PBE run on B2 ScZn in Pm-3m finished: density = 4.87 g cm⁻³, decomposition energy ΔE_d (compound minus competing phases) = -71 meV atom⁻¹, E_coh per atom = 2.99 eV atom⁻¹, DOS(E_F) = 0.99 per eV per atom
r2SCAN run on KTcO(PO4) in #12 finished: density = 4.15 g cm⁻³, E_coh per atom = 5.23 eV atom⁻¹
PBE run on Rb2Pd in #225 finished: density = 3.31 g cm⁻³, E_coh per atom = 1.65 eV atom⁻¹
PBE run on Rb2AgVO4 in Fddd finished: density = 3.76 g cm⁻³, decomposition energy ΔE_d (compound minus competing phases) = 110 meV atom⁻¹, E_coh per atom = 4.50 eV atom⁻¹